Computed values

Q: What does B3LYP-D4/C-PCM give for the third intermediate in the aqueous cleavage of the Si-Si bond of Si(OSiH3)3-SiH3 (a cluster model of silicon under its native oxide) by water (3 further explicit waters, in pure water, associative path; at this point: with the bond broken and a new group on the center)?
A: The r(Si–Si_leaving) is 4.112 Å.

Q: What does optB88-vdW//rev-vdW-DF2 give for an atomic Ir adlayer on iridium (211) (cell cross-section 1.09 nm^2) (remark: not checked against measurements; lies above a mixture of thinner and denser layers in rev-vdW-DF2)?
A: The adsorbate formation energy averaged over the layer, 3.7 nm⁻², taking Ir(s) as the zero of energy for Ir is 0.16 eV, the adsorbate formation energy averaged over the layer, 9.1 nm⁻², taking Ir(s) as the zero of energy for Ir is 0.09 eV, the adsorbate formation energy averaged over the layer, 12.8 nm⁻², taking Ir(s) as the zero of energy for Ir is 0.08 eV and the adsorbate formation energy averaged over the layer, 14.6 nm⁻², taking Ir(s) as the zero of energy for Ir is 0.06 eV.

Task: estimate the r²SCAN+rVV10 result for SrTiO$_{3}$ (perovskite, 4 f.u.) with 1 La-for-Sr and 1 Li-for-Sr substitutions (most stable of the configurations tested, unstressed, monoclinic Cm) (remark: not checked against measurements).
Answer: average distance from Ti to its bonded neighbors 1.933 Å, d$_{min}$ of Ti bonds 1.818 Å, effective CN of Ti atoms 5.5, largest deviation of Ti from its ideal lattice site 0.19 Å and largest deviation of O from its ideal lattice site 0.41 Å

Q: What does HSE06 give for lanthanum substituting for scandium in ScAl$_{7}$N$_{8}$ [Cm] (ordered alloy) (remark: a charge may not be stable; the carriers may be the host's own)?
A: The highest stable defect charge state is 2 e.

Q: What does a collision-limit estimate on PBE0-D3(BJ) give for the gas-phase reaction Mo(OEt)4 → Mo(OEt)3 + OEt (remark: not checked against measurements)?
A: The log10 of the upper-bound first-order rate constant (s⁻¹) in the high-pressure limit at 200 °C is -13.1, the log10 of the upper-bound first-order rate constant (s⁻¹) in the high-pressure limit at 300 °C is -7.3 and the log10 of the upper-bound first-order rate constant (s⁻¹) in the high-pressure limit at 400 °C is -3.3.

Q: What does ωB97M-V with measured sublimation enthalpies give for the reaction Mo(N(CH3)2)4(g) → Mo(s) + 4 CH3NCH2(g) + 2 H2(g) (remark: this method missed its lab check)?
A: The reaction enthalpy at 298 K is 1.88 eV.

Q: What does LAK + Boltzmann transport with a constant mean free path give for ZrNiAl [P-62m] (r²SCAN geometry) (remark: the same calculation in r2SCAN missed its lab check; so anisotropic that a polycrystal's value can lie far from the mean)?
A: The n$_{H}$(295 K) from the magnitude of the mean Hall coefficient is 0.180 ×10²² cm⁻³.

Task: estimate the ωB97M-V//ωB97X-D3(BJ) result for gaseous Mo(NtBu)H2 (name: (tert-butylimido)dihydridomolybdenum) (remark: not checked against measurements).
Answer: IE_v 8.22 eV, IP_ad 6.84 eV, vertical electron affinity (VEA) 0.77 eV, AEA 1.08 eV and anion VDE 1.73 eV

Q: What does r²SCAN give for an In atom (bonded to 5 O; 2.24 Å from the defect) at an O vacancy holding one H (charge +1; as H on metal; the missing O was bonded to 3 In and 1 Zn; nearest metals Zn at 2.2 Å, In at 2.2 Å, In at 2.3 Å, In at 2.3 Å and Zn at 3.4 Å) in amorphous In-Zn oxide (In:Zn = 2:1) (remark: not checked against measurements; a learned potential made the glass; without the cell's charged background, about 0.2 eV higher per unit of positive charge; with the core hole its sign may differ)?
A: The initial-state indium 1s core-electron binding energy minus its mean value in the film without defects is -0.39 eV and the ΔE$_{B}$(In 1s, initial state) with respect to the same site in the defect-free cell is -0.29 eV.

Task: estimate the LDA result for wurtzite AlN with 25% Be and 25% Sn on the cation sublattice (single-domain, fully relaxed Al$_{24}$Be$_{12}$Sn$_{12}$N$_{48}$ supercell, one special quasi-random structure) (remark: not checked against measurements).
Answer: elastic stiffness C$_{11}$ 320 GPa, elastic stiffness C$_{12}$ 115 GPa, elastic stiffness C$_{13}$ 110 GPa, elastic stiffness C$_{33}$ 321 GPa and elastic stiffness C$_{44}$ 94 GPa

Task: estimate the r²SCAN+rVV10 result for the reaction H2O(g) → OH* + H* (dissociative adsorption) at the two atoms of one dimer (bare Ge and bare Ge) on adsorbate-free Si(001)-(2×1) (periodic surface cell, 2.36 nm²) (remark: not checked against measurements).
Answer: reaction energy from separated reactants to product -1.32 eV

Task: estimate the r²SCAN result for F bound to the Al vacancy in TiAlN$_{2}$ [I4$_{1}$/amd] (F next to 1 Al and 2 Ti and 4 N, one Ti atom moved from its own site to a site of Al, including the vacancy's formation, F taken from F2 gas, removed Al referred to the pure element) (remark: not checked against measurements).
Answer: heat of solution without zero-point correction 1.47 eV and heat of solution with zero-point correction 1.52 eV

Task: estimate the PBEsol result for germanium at an interstitial site in beta-Ga$_{2}$O$_{3}$ (at the global minimum of its migration energy profile) (remark: a rival form or path lies close; not checked against measurements).
Answer: ΔV$_{rel}$ (q = +2, E$_{F}$ = E$_{V}$) 19.2 Å3 and relaxation volume ΔV$_{rel}$ of the +2 charge state, Fermi energy at the conduction band edge 33.8 Å3

Task: estimate the rev-vdW-DF2 result for CH$_{3}$Br* dissociation into CH$_{3}$* and Br* on the Si-terminated C49-TiSi$_{2}$(021) surface (a < c < b) (remark: not checked against measurements).
Answer: surface reaction energy ΔE, each adsorbate in its own cell -2.22 eV

Q: What does optB88-vdW//rev-vdW-DF2 give for the reaction Rh(acac)3* → Rh(CH3C(O)CHC(CH2)O)(acac)2* + H* on Rh(111) precovered with 2.5 CH3 per nm² (1.57 nm² cell, acac: acetylacetonate) (remark: the same calculation in rev-vdW-DF2 missed its lab check on clean surfaces' barriers; the search may have missed a lower arrangement of the layer; any barrier to entering the layer is left out)?
A: The TS energy vs. gas-phase reactant is -2.18 eV.

Task: estimate the PBE0-D3(BJ)//ωB97X-D3(BJ) result for the gas-phase dissociative ionization e⁻ + InMe3(PH3) → InMe3⁺ + PH3 + 2 e⁻ (remark: not checked against measurements).
Answer: thermochemical threshold E$_{th}$(0 K) 8.23 eV

Task: estimate the RPBE//rev-vdW-DF2 result for the CH$_{3}$C(C)CC(CH)CH$_{2}$/Ru(10-15) adsorption system (remark: the same calculation in rev-vdW-DF2 missed its lab check).
Answer: formation energy with CH$_{4}$(g) and H$_{2}$(g) as reference states 8.42 eV

Q: What does r²SCAN give for a Zn atom (bonded to 4 O; to 3 O without the defect; 2.53 Å from the defect) at interstitial H (charge -1; as a hydroxyl; nearest metals Zn at 2.2 Å, In at 2.4 Å, Zn at 2.5 Å, In at 2.6 Å and Zn at 2.6 Å) in amorphous In-Zn oxide (In:Zn = 1:3) (remark: such values missed their lab check; a learned potential made the glass; it may ionize in a larger cell; metals trap two of the electrons, and in HSE06 such forms are almost never as stable as charge +1; includes a lasting rearrangement of the glass)?
A: The nuclear quadrupole coupling constant C_Q of ⁶⁷Zn is -24.6 MHz and the asymmetry parameter η of the electric field gradient tensor is 0.78.

Task: estimate the HSE06 ΔSCF on r²SCAN+rVV10 geometries result for an S atom (in CH3O3S; bonded to 3 O and C) of the adsorbed product of the step OH* + MeSO3H → O3SMe* + H2O on hydroxyl-terminated bixbyite In$_{2}$O$_{3}$(111) with 3.4 bridging OH groups per square nanometer (surface concentration Γ = 0.56 nm⁻²) (remark: its lab check passed, but had no case like this; the product may have lower forms).
Answer: S 2p3/2 core ionization energy (relative to the vacuum level of the surface with no adsorbate, calibrated using one experimental peak) 173.50 eV

Task: estimate the spin-polarized r²SCAN+rVV10 on geometries relaxed without spin result for the Pt(111)/wz-Al$_{0.67}$Sc$_{0.33}$N(0001)/Pt(111) heterostructure under short-circuit conditions (8 cation planes thick, ordered alloy with zigzag chains of the rarer cation, fcc Pt strained to fit the film, abrupt single-domain model, with 1/3 N removed and 1/3 O added for each outermost cation at its top interface, polarized away from the top interface) (remark: not checked against measurements; includes any change in the interface's reconstruction).
Answer: energy change from the stoichiometric interface (relative to N2 and O2 at 0 K, uncorrected) -3.65 eV per N replaced

Q: What does r²SCAN+rVV10//rev-vdW-DF2 give for a layer of Br adatoms on tetragonal MoSi$_{2}$(110) with Mo/Si termination (cell cross-section 1.25 nm^2) (remark: not checked against measurements)?
A: The ΔE$_{f}$ per adsorbate at 0.8 nm^-2 vs. Br$_{2}$(g), mean is -2.18 eV, the ΔE$_{f}$ per adsorbate at 3.2 nm^-2 vs. Br$_{2}$(g), mean is -2.07 eV, the ΔE$_{f}$ per adsorbate at 5.6 nm^-2 vs. Br$_{2}$(g), mean is -2.01 eV, the ΔE$_{f}$ per adsorbate at 6.4 nm^-2 vs. Br$_{2}$(g), mean is -1.91 eV and the ΔE$_{f}$ per adsorbate at 7.2 nm^-2 vs. Br$_{2}$(g), mean is -1.81 eV.

Task: estimate the scalar-relativistic r²SCAN result for the Sc + Se system (two neutral atoms in free space) (lowest state found, E$_{int}$/V$_{nn}$, with V$_{nn}$ the nuclear repulsion energy) (remark: not checked against measurements).
Answer: screening function χ at an internuclear separation of 2 Å -0.000739

Task: estimate the HSE06 on r²SCAN geometries result for a Ga atom (bonded to 4 O at 1.80 to 1.92 Å) in low-density non-crystalline InGaZnO$_{4}$ (mass density 5.24 g/cm³) (undefected host, quenched structure no. 6) (remark: such values missed their lab check; a learned potential made the glass).
Answer: ⁷¹Ga quadrupolar coupling constant C_Q 28.0 MHz

Q: What does ωB97M-V//ωB97X-D3(BJ) give for the gas-phase dissociation YEtCl2⁺ → YEtCl + Cl⁺ (remark: not checked against measurements)?
A: The dissociation energy (T = 0 K) is 10.50 eV.

Task: estimate the scalar-relativistic r²SCAN result for the B + Lu system (two neutral atoms in free space) (lowest state found, E$_{int}$/V$_{nn}$, with V$_{nn}$ the nuclear repulsion energy) (remark: not checked against measurements).
Answer: screening function χ at an internuclear separation of 0.15 Å 0.309, screening function χ at an internuclear separation of 0.2 Å 0.227, screening function χ at an internuclear separation of 0.25 Å 0.172, screening function χ at an internuclear separation of 0.3 Å 0.134, screening function χ at an internuclear separation of 0.35 Å 0.106 and screening function χ at an internuclear separation of 0.4 Å 0.0839

Task: estimate the ωB97M-V/SMD//B3LYP-D4 result for F⁻-mediated splitting of Ge(GeH$_{3}$)(SiH$_{3}$)(OH)-SiH$_{3}$ (SiGe model cluster) at its Ge–Si bond under aqueous conditions (3 more waters included explicitly, 1 mol dm⁻³ etchant, proceeds directly with no adduct) (remark: this method missed its lab check; rough, as its top isn't a saddle; ωB97M-V's barriers for Ge and SiGe are far above those from measured etch rates).
Answer: gas-phase electronic contribution to the activation free energy at 25 °C -0.4 kJ mol⁻¹, implicit solvation term in ΔG‡ (25 °C) 77.9 kJ mol⁻¹, ΔZPVE term in ΔG‡ (25 °C) 4.3 kJ mol⁻¹, ΔH‡_thermal (25 °C, excl. ZPE) -2.1 kJ mol⁻¹ and −TΔS‡ at 25 °C 60.6 kJ mol⁻¹

Q: What does LAK on r²SCAN geometries give for an In atom (bonded to 5 O and 1 H; to 6 O without the defect; 2.37 Å from the defect) at an O vacancy holding one H (charge -1; as H on metal; the missing O was bonded to 3 In and 1 Ga; nearest metals Ga at 1.4 Å, In at 2.0 Å, In at 2.5 Å, In at 3.6 Å and Ga at 3.9 Å) in amorphous In-Ga-Zn oxide (In:Ga:Zn = 3:1:1) (remark: such values missed their lab check, which had only other elements; a learned potential made the glass; metals trap two of the electrons, and in HSE06 such forms are almost never as stable as charge +1)?
A: The C_Q (e²qQ/h) of ¹¹⁵In is -227 MHz.

Q: What does r²SCAN give for carbon at an interstitial site paired with an antimony substitutional in diamond cubic Si [Fd-3m] (charge -1, Cs symmetry, local vibrational mode: the highest of 3)?
A: The KE(defect C)/KE(mode) is 0.83, the squared amplitude of the normalized mass-weighted eigenvector on a Si atom 1.79 Å from the defect C is 0.08, the squared amplitude of the normalized mass-weighted eigenvector on a Si atom 1.77 Å from the defect C is 0.07 and the vibration angle of the defect's C atom from a ⟨110⟩ direction is 9 °.

Q: What does CCSD(T)//ωB97X-D3(BJ) give for the gas-phase dissociative ionization e⁻ + SiH2(OtBu) → SiH2⁺ + OtBu + 2 e⁻ (remark: not checked against measurements)?
A: The thermochemical threshold E$_{th}$(0 K) is 12.90 eV.

Q: What does ωB97M-V/SMD//B3LYP-D4 give for Ge-H bond cleavage in Ge(SiH$_{3}$)$_{2}$(OH)-H (SiGe cluster model) by aqueous HF$_{2}$⁻ (3 more waters included explicitly, 1 mol dm⁻³ etchant, proceeds directly with no adduct) (remark: this method missed its lab check; ωB97M-V's barriers for Ge and SiGe are far above those from measured etch rates)?
A: The gas-phase electronic contribution to the activation free energy at 25 °C is -0.5 kJ mol⁻¹, the implicit solvation term in ΔG‡ (25 °C) is 57.8 kJ mol⁻¹, the ΔZPVE term in ΔG‡ (25 °C) is -0.1 kJ mol⁻¹, the ΔH‡_thermal (25 °C, excl. ZPE) is 1.2 kJ mol⁻¹ and the −TΔS‡ at 25 °C is 50.9 kJ mol⁻¹.

Q: What does RPBE//r²SCAN+rVV10 give for the removal of one surface atom as ZnBr2(g) on hydroxylated wurtzite ZnO(0001) with 5.6 bridging OH per nm², in which 1.8 OH per nm² have been swapped for Br (1.08 nm^2 surface supercell) (remark: not checked against measurements; a rebuilt layer, which a real surface needn't reach; an upper bound; the polar slab has an unscreened field)?
A: The ΔE$_{removal}$ at the most favorable site found, with any ligands drawn from the surface is 2.97 eV.

Task: estimate the ωB97X-D3(BJ) result for the gas-phase reaction HfI4 + Si(OH)2(OSiH3)2 → Hf(OSi(OH)(OSiH3)2)I3 + HI (second reactant: a molecular model of a geminal silanol; surface modeled: silica).
Answer: new H–I bond length in the second product 1.61 Å and Mayer's bond order for the new hydrogen-iodine bond in the second-listed product 0.99